{"formula": "a-InGaZnO4 obtained at a quenching rate of 3 K ps⁻¹", "case": "12 O atoms (those within 4 Å of the defect) at an O vacancy holding one H (charge +1; as H on metal; the missing O was bonded to 2 In and 1 Ga; nearest metals Ga at 1.8 Å, In at 2.0 Å, In at 2.4 Å, Zn at 3.2 Å and Zn at 3.3 Å)", "xc": "DFT (r2SCAN)", "remark": "not checked against measurements; a learned potential made the glass; without the cell's charged background, about 0.2 eV higher per unit of positive charge", "mean O 1s binding energy shift in the initial-state approximation, relative to the same atoms without the defect [eV]": 0.19}